Simulation summary

Formula; Space group; System; lab value; Method; Remark; Electron affinity [eV]
CuAsTe3; Cmc2_1; (1 0 0) slab, 8.5 Å thin film; -; DFT-r2SCAN; -; 4.33
HfNbTi2O8; Cmmm; (0 1 0) slab, 10.0 Å thin film; -; HISS; doubtful; 5.10
LiAlH4; I41/a; (001) surface, 5.2 Å film; -; HLE16; -; 2.27
YGaF6; Fm-3m; (0 0 1) slab, 4.1 Å thin film; -; DFT-r2SCAN; -; 3.35
orthorhombic Sb2Se3; Pnma; two-dimensional structure, layer number N = 1; Sb2Se3 (Pnma): electron affinity = 4.15 eV; DFT (LDA); -; 4.71
Ba2SiO2S2; P2_1/m; (0 1 0) slab, 15.1 Å thin film; -; DFT (LDA); -; 2.44
Ga6Te5Se; -; sheet; -; DFT (LDA); doubtful; 3.96
ordered Mg0.8Zn0.2Se; R3m; (11-20) slab, 4.1 Å thin film; -; DFT-HSE06; -; 3.06
Cd4ZnSTe4; R3m; (11-20) surface, 4.4 Å film; -; DFT-PBEsol; -; 3.43
Sc2Se3; -; Y substituting for Sc in a sheet, 1 in 14; -; TASK; -; 4.44
SnGeSi; Imma; (010) surface, 6.3 Å film, hydrogen-capped; -; GAM; -; 3.44
BaSn2Te3; C2/c; (1 0 0) slab, 14.0 Å thin film; -; DFT-PBEsol; -; 4.46